Au4 Co1 Mg6 Ni1 (I4/mmm) by SevenNet-l3i5 (machine-learned potential) (remark: doubtful: the cell and its end members may not have kept one structure) => mixing enthalpy with respect to P4/mmm Mg3NiAu2 and P4/mmm Mg3CoAu2 0.067 meV per atom